Computed values

When gaseous SiF2(NH2)2 (name: diaminodifluorosilane) is calculated with r²SCAN-D4//ωB97X-D3(BJ) (remark: not checked against measurements), the IP_vert is 10.16 eV and the ionization energy (adiabatic) is 9.26 eV.
When gaseous Zr(SiH3)4 (name: tetrakis(silyl)zirconium) is calculated with r²SCAN-D4//ωB97X-D3(BJ) (remark: not checked against measurements), the IP_vert is 8.48 eV, the adiabatic ionization energy (AIE) including structural rearrangement of the cation is 6.14 eV, the electron affinity at the fixed neutral geometry is 2.09 eV, the electron affinity E(optimized neutral) − E(optimized anion) is 2.47 eV and the vertical detachment energy of the anion is 2.60 eV.
When gaseous WO2(NMe2)2 (name: bis(dimethylamido)dioxotungsten) is calculated with ωB97M-V//ωB97X-D3(BJ) (remark: not checked against measurements), the IP_vert is 8.44 eV, the ionization energy (adiabatic) is 8.22 eV, the electron affinity E(optimized neutral) − E(optimized anion) is 0.63 eV and the vertical detachment energy of the anion is 1.74 eV.
We ran r²SCAN-D4//ωB97X-D3(BJ) on gaseous RhCp(CO)(NCMe) (name: (acetonitrile)(carbonyl)(cyclopentadienyl)rhodium) (remark: not checked against measurements) and found that its IP_vert is 6.28 eV, its ionization energy (adiabatic) is 6.15 eV, its adiabatic electron affinity including structural rearrangement of the anion is 0.86 eV and its vertical detachment energy (VDE) of the structurally rearranged anion is 2.02 eV.
When gaseous MoCl2(CO) (name: carbonyldichloromolybdenum) is calculated with PBE0-D3(BJ)//ωB97X-D3(BJ) (remark: not checked against measurements; a ground state's spin is unsure), the IP_vert is 8.73 eV, the ionization energy (adiabatic) is 8.19 eV, the electron affinity at the fixed neutral geometry is 2.13 eV and the electron affinity E(optimized neutral) − E(optimized anion) is 2.45 eV.
When gaseous HfMe3 (name: trimethylhafnium) is calculated with r²SCAN-D4//ωB97X-D3(BJ) (remark: not checked against measurements), the IP_vert is 6.62 eV, the ionization energy (adiabatic) is 6.19 eV, the electron affinity at the fixed neutral geometry is 0.27 eV, the electron affinity E(optimized neutral) − E(optimized anion) is 0.35 eV and the vertical detachment energy of the anion is 0.38 eV.
When gaseous Sb(OMe)3 (name: trimethoxoantimony) is calculated with B2GP-PLYP-D3(BJ)//ωB97X-D3(BJ) (remark: not checked against measurements), the IP_vert is 9.92 eV, the ionization energy (adiabatic) is 9.19 eV, the electron affinity E(optimized neutral) − E(optimized anion) is 0.16 eV and the vertical detachment energy of the anion is 1.91 eV.
When gaseous Mg(NHMe)2 (name: bis(methylamido)magnesium) is calculated with CCSD(T)//ωB97X-D3(BJ) (remark: not checked against measurements), the IP_vert is 8.04 eV, the ionization energy (adiabatic) is 7.75 eV, the electron affinity E(optimized neutral) − E(optimized anion) is 0.31 eV and the vertical detachment energy of the anion is 0.85 eV.
We ran B2GP-PLYP-D3(BJ)//ωB97X-D3(BJ) on gaseous MoO(OMe) (name: methoxooxomolybdenum) (remark: not checked against measurements) and found that its IP_vert is 7.66 eV, its ionization energy (adiabatic) is 7.56 eV, its electron affinity at the fixed neutral geometry is 0.84 eV, its electron affinity E(optimized neutral) − E(optimized anion) is 0.94 eV and its vertical detachment energy of the anion is 0.94 eV.
We ran CCSD(T)//ωB97X-D3(BJ) on gaseous SnI2 (name: tin diiodide) (remark: not checked against measurements) and found that its IP_vert is 8.83 eV, its adiabatic ionization energy (AIE) including structural rearrangement of the cation is 8.75 eV and its electron affinity E(optimized neutral) − E(optimized anion) is 1.91 eV.
When gaseous GeH3(NH2) (name: aminogermane) is calculated with ωB97M-V//ωB97X-D3(BJ) (remark: not checked against measurements), the IP_vert is 9.79 eV and the ionization energy (adiabatic) is 9.06 eV.
We ran ωB97M-V//ωB97X-D3(BJ) on gaseous ZrCl3(NSi2H6) (name: trichloro(disilylamido)zirconium) (remark: not checked against measurements) and found that its IP_vert is 10.30 eV, its ionization energy (adiabatic) is 9.51 eV, its electron affinity at the fixed neutral geometry is 0.75 eV, its electron affinity E(optimized neutral) − E(optimized anion) is 1.45 eV and its vertical detachment energy of the anion is 2.13 eV.
We ran r²SCAN-D4//ωB97X-D3(BJ) on gaseous Zr(NEt2)4 (name: tetrakis(diethylamido)zirconium) (remark: not checked against measurements) and found that its IP_vert is 6.38 eV and its ionization energy (adiabatic) is 6.30 eV.
When gaseous CF2BrI (name: bromodifluoroiodomethane) is calculated with r²SCAN-D4//ωB97X-D3(BJ) (remark: this method's mean absolute error is over its lab check's limit), the IP_vert is 9.79 eV.
We ran r²SCAN-D4//ωB97X-D3(BJ) on gaseous MoOCl(NMe2) (name: chloro(dimethylamido)oxomolybdenum) (remark: not checked against measurements; a ground state's spin is unsure) and found that its IP_vert is 7.52 eV, its ionization energy (adiabatic) is 7.18 eV, its electron affinity at the fixed neutral geometry is 0.99 eV and its electron affinity E(optimized neutral) − E(optimized anion) is 1.20 eV.
We ran B2GP-PLYP-D3(BJ)//ωB97X-D3(BJ) on gaseous SnMe3(CH2Ph) (name: (benzyl)trimethyltin) (remark: not checked against measurements) and found that its IP_vert is 8.03 eV and its ionization energy (adiabatic) is 7.52 eV.
We ran CCSD(T)//ωB97X-D3(BJ) on gaseous SiMeI3 (name: triiodo(methyl)silane) (remark: not checked against measurements) and found that its IP_vert is 9.29 eV, its adiabatic ionization energy (AIE) including structural rearrangement of the cation is 9.06 eV, its electron affinity at the fixed neutral geometry is 0.13 eV, its electron affinity E(optimized neutral) − E(optimized anion) is 1.29 eV and its vertical detachment energy of the anion is 2.31 eV.
We ran B2GP-PLYP-D3(BJ)//ωB97X-D3(BJ) on gaseous SiEt(OMe)2 (name: ethyldimethoxosilicon) (remark: not checked against measurements) and found that its IP_vert is 7.14 eV, its ionization energy (adiabatic) is 5.79 eV, its electron affinity at the fixed neutral geometry is 0.30 eV, its electron affinity E(optimized neutral) − E(optimized anion) is 1.06 eV and its vertical detachment energy of the anion is 1.81 eV.
We ran B2GP-PLYP-D3(BJ)//ωB97X-D3(BJ) on gaseous Ir(acac)(C2H4) (name: (acetylacetonato)(ethylene)iridium) (remark: not checked against measurements) and found that its IP_vert is 7.05 eV, its ionization energy (adiabatic) is 6.96 eV, its electron affinity at the fixed neutral geometry is 0.64 eV, its electron affinity E(optimized neutral) − E(optimized anion) is 1.17 eV and its vertical detachment energy of the anion is 1.92 eV.
We ran r²SCAN-D4//ωB97X-D3(BJ) on gaseous SiHFBrI (name: bromofluoroiodosilane) (remark: this method's mean absolute error is over its lab check's limit) and found that its IP_vert is 9.90 eV.
When gaseous AlCl2(NiPr2) (name: dichloro(diisopropylamido)aluminium) is calculated with ωB97M-V//ωB97X-D3(BJ), the IP_vert is 8.47 eV.
We ran CCSD(T)//ωB97X-D3(BJ) on gaseous SiH(NHMe) (name: hydrido(methylamido)silicon) (remark: not checked against measurements) and found that its IP_vert is 8.68 eV and its ionization energy (adiabatic) is 8.27 eV.
When gaseous AlH2(NiPr2) (name: (diisopropylamido)dihydridoaluminium) is calculated with B2GP-PLYP-D3(BJ)//ωB97X-D3(BJ), the IP_vert is 8.12 eV.
We ran B2GP-PLYP-D3(BJ)//ωB97X-D3(BJ) on gaseous SnFI2 (name: fluorodiiodotin) (remark: not checked against measurements) and found that its IP_vert is 8.75 eV, its ionization energy (adiabatic) is 8.15 eV and its electron affinity E(optimized neutral) − E(optimized anion) is 3.94 eV.
When gaseous Mo(C6H6) (name: (benzene)molybdenum) is calculated with CCSD(T)//ωB97X-D3(BJ) (remark: not checked against measurements), the IP_vert is 5.93 eV, the ionization energy (adiabatic) is 5.93 eV, the electron affinity at the fixed neutral geometry is 0.57 eV, the electron affinity E(optimized neutral) − E(optimized anion) is 0.65 eV and the vertical detachment energy of the anion is 0.60 eV.
When gaseous Ti(OEt)3 (name: triethoxotitanium) is calculated with PBE0-D3(BJ)//ωB97X-D3(BJ) (remark: not checked against measurements), the IP_vert is 6.73 eV, the ionization energy (adiabatic) is 6.45 eV, the electron affinity E(optimized neutral) − E(optimized anion) is -0.05 eV and the vertical detachment energy of the anion is 0.06 eV.
We ran r²SCAN-D4//ωB97X-D3(BJ) on gaseous HfH4 (name: hafnium tetrahydride) (remark: not checked against measurements) and found that its IP_vert is 10.56 eV, its adiabatic ionization energy (AIE) including structural rearrangement of the cation is 8.86 eV, its electron affinity at the fixed neutral geometry is 0.36 eV, its electron affinity E(optimized neutral) − E(optimized anion) is 0.58 eV and its vertical detachment energy of the anion is 0.99 eV.
We ran B2GP-PLYP-D3(BJ)//ωB97X-D3(BJ) on gaseous OsH (name: osmium monohydride) (remark: not checked against measurements) and found that its IP_vert is 8.23 eV and its ionization energy (adiabatic) is 8.24 eV.
When gaseous Ni(CNMe) (name: (methyl isocyanide)nickel) is calculated with PBE0-D3(BJ)//ωB97X-D3(BJ) (remark: not checked against measurements; the double hybrid and the other functionals disagree), the IP_vert is 6.06 eV, the electron affinity E(optimized neutral) − E(optimized anion) is 0.28 eV and the vertical detachment energy of the anion is 0.60 eV.
When gaseous ZrCl(NH2)3 (name: triamidochlorozirconium) is calculated with r²SCAN-D4//ωB97X-D3(BJ) (remark: not checked against measurements), the IP_vert is 8.85 eV and the ionization energy (adiabatic) is 8.35 eV.
When gaseous HfF2 (name: hafnium difluoride) is calculated with CCSD(T)//ωB97X-D3(BJ) (remark: not checked against measurements; the spin-orbit correction may lower a closed shell slightly too much), the IP_vert is 8.10 eV, the ionization energy (adiabatic) is 7.86 eV, the electron affinity at the fixed neutral geometry is 0.62 eV and the electron affinity E(optimized neutral) − E(optimized anion) is 0.77 eV.
When gaseous GaFCl (name: chlorofluorogallium) is calculated with PBE0-D3(BJ)//ωB97X-D3(BJ) (remark: not checked against measurements), the IP_vert is 9.85 eV, the ionization energy (adiabatic) is 8.68 eV, the electron affinity at the fixed neutral geometry is 2.34 eV, the electron affinity E(optimized neutral) − E(optimized anion) is 2.90 eV and the vertical detachment energy of the anion is 3.42 eV.